Calculated properties

| formula | space group | case | method | remark | result |
|---|---|---|---|---|---|
| Co₅Cu | P-62m | - | PBEsol | - | DOS near EF (about ±0.2 eV) 0.731 states/eV per atom; spin polarization near the Fermi level -58.50 %; highest spin magnetic moment among all atomic sites 1.686 μB |
| Zr₂TiNbN₄ | Pmmm | - | LDA | - | DOS near EF (about ±0.2 eV) 0.394 states/eV per atom |
| ZrW2N3 | Immm | - | MS2 | - | DOS near EF (about ±0.2 eV) 0.456 states/eV per atom |
| Li₂SrGa₂ | I4/mmm | +2% biaxial strain in the (001) plane | SCAN | - | DOS near EF (about ±0.2 eV) 0.297 states/eV per atom; elastic strain energy 2.875 meV atom⁻¹; average of the two in-plane principal stresses (tension taken as positive) 1.145 GPa |
| SrHfP₂ | R-3m | at 0.5 GPa | revPBE | - | DOS near EF (about ±0.2 eV) 0.133 states/eV per atom |
| MoCrC₂ | P-3m1 | on the lattice of MoVC2 | PBE+SOC | - | DOS near EF (about ±0.2 eV) 0.481 states/eV per atom; average vF 2.747 10⁵ m/s |
| ordered Zn₃P₀.₅As₁.₅ | R-3m | - | PBE | doubtful | DOS near EF (about ±0.2 eV) 0.204 states/eV per atom |
| CaMgHfGe₂ | Cmmm | +1% biaxial strain in the (001) plane | r²SCAN | - | DOS near EF (about ±0.2 eV) 0.234 states/eV per atom |
| ordered Hf₀.₆Zr₀.₄N | R-3m | on the lattice of Hf3Ti2N5 | PBEsol | - | DOS near EF (about ±0.2 eV) 0.292 states/eV per atom |
| orthorhombic copper germanium selenide | - | -0.5% biaxial strain in the (001) plane | PBEsol | - | DOS near EF (about ±0.2 eV) 0.148 states/eV per atom; elastic strain energy 0.365 meV atom⁻¹ |
| WSSe | P3m1 | - | r2SCAN+rVV10 | - | DOS near EF (about ±0.2 eV) 0.356 states/eV per atom; average vF 3.975 10⁵ m/s |
| Heusler LiAg₂Sn | Fm-3m | - | PBE | - | DOS near EF (about ±0.2 eV) 0.240 states/eV per atom; average vF 11.60 10⁵ m/s; GH 16.64 GPa; aggregate Young's modulus Y (VRH) 45.66 GPa; elastic stiffness constant C11 65.15 GPa; elastic stiffness constant C12 56.52 GPa |
| AuCd | Pnma | - | PBEsol | - | DOS near EF (about ±0.2 eV) 0.279 states/eV per atom |
| AlCu | R-3m | - | PBEsol | - | DOS near EF (about ±0.2 eV) 0.312 states/eV per atom; average vF 9.833 10⁵ m/s |
| KSn₂ | Fd-3m | - | PBEsol | doubtful | DOS near EF (about ±0.2 eV) 0.928 states/eV per atom |
| AuAg₃In₂ | P-6m2 | +3.6% biaxial strain in the (0001) plane | r2SCAN+D3(BJ) | - | DOS near EF (about ±0.2 eV) 0.216 states/eV per atom |